Computed values

r2SCAN+rVV10 run on InSn2GeTe4 (P2/m, No. 10) finished: wavelength (dip in reflectance) = 510 nm, reflectance (dip in reflectance) = 67 %
r2SCAN meta-GGA run on V3Rh (Cmcm, No. 63) finished: wavelength (dip in reflectance) = 420 nm, reflectance (dip in reflectance) = 58 %
r2SCAN meta-GGA run on MgNbNi2 (Fm-3m) finished: wavelength (dip in reflectance) = 510 nm, reflectance (dip in reflectance) = 50 %
r2SCAN meta-GGA run on La5Ir2Ge5 (C2/m, No. 12) finished: wavelength (dip in reflectance) = 550 nm, reflectance (dip in reflectance) = 43 %
r2SCAN meta-GGA run on Ti2PtN (R-3m, No. 166) finished: wavelength (dip in reflectance) = 540 nm, reflectance (dip in reflectance) = 44 %
r2SCAN meta-GGA run on MgSi (P-1) finished: wavelength (dip in reflectance) = 740 nm, reflectance (dip in reflectance) = 48 %
r2SCAN meta-GGA run on Ti4IrAg (P4/mmm, No. 123) finished: wavelength (dip in reflectance) = 620 nm, reflectance (dip in reflectance) = 55 %
r2SCAN meta-GGA run on BaCaAu4In2 (R-3m, No. 166) finished: wavelength (dip in reflectance) = 420 nm, reflectance (dip in reflectance) = 35 %
r2SCAN meta-GGA run on Sc5Sn3Se (P6_3/mcm, No. 193) finished: wavelength (dip in reflectance) = 410 nm, reflectance (dip in reflectance) = 41 %
r2SCAN meta-GGA run on Ti4NbRh3 (P4/mmm, No. 123) finished: wavelength (dip in reflectance) = 480 nm, reflectance (dip in reflectance) = 47 %
r2SCAN meta-GGA run on CuAgSb (F-43m, No. 216) finished: wavelength (dip in reflectance) = 600 nm, reflectance (dip in reflectance) = 8 %
r2SCAN meta-GGA run on Li2NiPdCd2In2 (P-4m2) finished: wavelength (dip in reflectance) = 480 nm, reflectance (dip in reflectance) = 48 %
r2SCAN+rVV10 run on Ta2Se3 (C2/m) finished: wavelength (dip in reflectance) = 410 nm, reflectance (dip in reflectance) = 29 %
r2SCAN meta-GGA run on Ba2MgGa3Ge4 (P-4m2, No. 115) finished: wavelength (dip in reflectance) = 700 nm, reflectance (dip in reflectance) = 49 %
r2SCAN+rVV10 run on Ba2MgZnSb4 (I-4m2) finished: wavelength (dip in reflectance) = 650 nm, reflectance (dip in reflectance) = 23 %
r2SCAN meta-GGA run on Nb2CrRu (P4/mmm, No. 123) finished: wavelength (dip in reflectance) = 460 nm, reflectance (dip in reflectance) = 55 %